Calculated properties

When GaAs (F-43m) (in biaxial tension in (100), equal strains in the plane, free along its normal) is calculated with r2SCAN, the strain energy (at 22% biaxial strain) is 491.1 meV/atom, the strain energy (at 22.5% biaxial strain) is 505.8 meV/atom and the strain energy (at 23% biaxial strain) is 519.4 meV/atom.
We ran r2SCAN on CdTe (cadmium telluride) (F-43m) (tensile axis ∥ [100], all other σ_ij = 0) and found that its strain energy (at 30% tensile strain) is 290.5 meV/atom.
We ran r2SCAN on an ordered alloy with S on 1 of 8 N sites in AlN (P63mc) (wurtzite structure, neutral Al8N7S cell of symmetry P3m1, in shear on (10-10) along [-12-10], other stresses relaxed) (remark: run without spin, though a magnetic state lies lower at the highest stress) and found that its strain energy (at 1.4% shear strain) is 0.8 meV/atom, its strain energy (at 3.5% shear strain) is 5.1 meV/atom, its strain energy (at 7% shear strain) is 20.1 meV/atom, its strain energy (at 10.5% shear strain) is 44.3 meV/atom, its strain energy (at 14% shear strain) is 76.5 meV/atom and its strain energy (at 17.5% shear strain) is 115.1 meV/atom.
When LiNbO3 (lithium niobate) (R3c) (LiNbO3 prototype, [2-1-10] compression, all other stresses zero) is calculated with r2SCAN, the strain energy (at 0.8% compressive strain) is 0.4 meV/atom, the strain energy (at 2% compressive strain) is 2.5 meV/atom, the strain energy (at 4% compressive strain) is 10.1 meV/atom, the strain energy (at 6% compressive strain) is 22.8 meV/atom, the strain energy (at 8% compressive strain) is 40.6 meV/atom and the strain energy (at 10% compressive strain) is 63.2 meV/atom.
We ran r2SCAN on CoSi2 (cobalt disilicide) (Fm-3m) (cubic fluorite, compressed along [111] with the remaining strain components free to relax) (remark: past the first instability in r2SCAN) and found that its strain energy (at 8% compressive strain) is 79.6 meV/atom, its strain energy (at 10% compressive strain) is 129.5 meV/atom, its strain energy (at 12% compressive strain) is 194.0 meV/atom, its strain energy (at 14% compressive strain) is 275.3 meV/atom, its strain energy (at 16% compressive strain) is 374.8 meV/atom and its strain energy (at 18% compressive strain) is 491.4 meV/atom.
We ran r2SCAN on Ge (germanium) (Fd-3m) (shear plane (111), shear direction [1-10], remaining stresses zero) and found that its strain energy (at 1.4% shear strain) is 0.6 meV/atom, its strain energy (at 3.5% shear strain) is 4.0 meV/atom, its strain energy (at 7% shear strain) is 16.2 meV/atom, its strain energy (at 10.5% shear strain) is 35.7 meV/atom, its strain energy (at 14% shear strain) is 61.8 meV/atom and its strain energy (at 17.5% shear strain) is 92.8 meV/atom.
We ran r2SCAN on GaP (gallium phosphide) (F-43m) (tensile axis ∥ [100], all other σ_ij = 0) and found that its strain energy (at 1% tensile strain) is 0.7 meV/atom, its strain energy (at 2.5% tensile strain) is 4.2 meV/atom, its strain energy (at 5% tensile strain) is 17.1 meV/atom, its strain energy (at 7.5% tensile strain) is 38.8 meV/atom, its strain energy (at 10% tensile strain) is 69.2 meV/atom and its strain energy (at 12.5% tensile strain) is 108.0 meV/atom.
We ran r2SCAN on TiSi2 (titanium disilicide) (Fddd) (C54 phase, lattice parameters b < a < c, loaded normal to the (100) planes, cell laterally clamped) and found that its strain energy (at 1.2% tensile strain) is 2.0 meV/atom, its strain energy (at 3% tensile strain) is 11.9 meV/atom, its strain energy (at 6% tensile strain) is 43.3 meV/atom, its strain energy (at 9% tensile strain) is 88.6 meV/atom, its strain energy (at 10.5% tensile strain) is 114.9 meV/atom and its strain energy (at 11.2% tensile strain) is 128.5 meV/atom.